Calculated properties

* SrB2Se4 [Cccm]: PET-OMAD-S+D3(BJ) (machine-learned potential) lowest optical phonon frequency at Γ (imaginary shown as negative) 41.36 1/cm, κl,avg (300 K) 4.138 W/m·K, directionally averaged lattice thermal conductivity at 300 K without isotope scattering 4.356 W/m·K